formula & case & functional & remark & distance from the Bi solute to the nearest Ti atom [angstrom] & distance from the Bi solute to the nearest Mo atom [angstrom] & distance from the Bi solute to the nearest N atom [angstrom] & Bader charge on the Bi solute atom [e] & Voronoi volume VV of solute Bi [Å3] \\
\hline
Bi at the Mo(110)/TiN(111) coincidence interface with Ti-terminated TiN & most favorable segregation site, 1 solute per 0.98 nm², supercell with 14:13 surface cells, rotation angle 0.8°, in-plane strains in TiN of 0.2% and -2.7% & r²SCAN & an idealized interface, with no sites tried inside the TiN & 2.77 & 2.83 & 3.65 & -0.73 & 17.7 \\